First-principles data

## CsRbK2Cl4 [P2/m], neutral K vacancy (site 2 of 2), 32-atom cell, from the pure elements
DFT-r2SCAN results
energy of formation: 5.89 eV

## Ir4Rh4Ni [I4/mmm, No. 139], (110) facet, 11.3 Å film
DFT-r2SCAN results
workfunction: 5.25 eV

## Zr2Pd9Zn [P4/mmm, No. 123], substitutional silver on the palladium site (Ag_Pd) (site 4 of 4), 1 in 36
DFT-HSE06 results
remark: doubtful: it includes the strain energy of another functional's geometry
energy of substitution: 0.59 eV

## Ti2V2GeSi [P4mm, No. 99], neutral titanium vacancy (Vac_Ti) (next to 1 Ge and 4 Si), 24-atom cell
optB88-vdW results
electronic density of states near the Fermi level (within about 0.4 eV): 0.762 states/eV per atom

## AsO2, substitutional phosphorus on the oxygen site (P_O) (site 1 of 3) in a sheet, 1 in 16
DFT-PBEsol results
remark: doubtful
electron affinity: 6.29 eV

## K2MnGeF6 [R-3, No. 148], substitutional indium on the germanium site (In_Ge), 1 in 4
DFT-r2SCAN results
energy of substitution: -0.62 eV

## CrSnO4 [I-4m2, No. 119], (100) facet, 5.7 Å film
HISS results
remark: doubtful: this k-mesh is coarse for a metal
valence band maximum below the vacuum level: 6.75 eV

## HfPd14Ag [P4/mmm], neutral Hf-on-Pd antisite (site 2 of 5), 32-atom cell, from the pure elements
DFT-r2SCAN results
energy of formation: -3.26 eV

## Ca3ZnAl3Sn2 [P31m, No. 157], substitutional antimony on the tin site (Sb_Sn), 1 in 12
r2SCAN+D3(BJ)-ATM results
energy of substitution: -0.54 eV

## InGaSe3 [P21/m, No. 11]
PET-OMAD-S+D3(BJ) (machine-learned potential) results
lowest zone-center optical phonon frequency (negative if imaginary): 30.45 1/cm

## NbAs2 [C2/m, No. 12], substitutional cobalt on the arsenic site (Co_As) (8-fold site), 1 in 24
DFT-r2SCAN results
calculated gap between the highest occupied and lowest unoccupied levels: 0.000 eV

## Cs6OTe2 [Fm-3m, No. 225], substitutional arsenic on the tellurium site (As_Te), 25% As
DFT-PBEsol results
total spin magnetic moment of the cell: 1 Bohr magnetons
highest spin magnetic moment among all atomic sites: 0.800 Bohr magnetons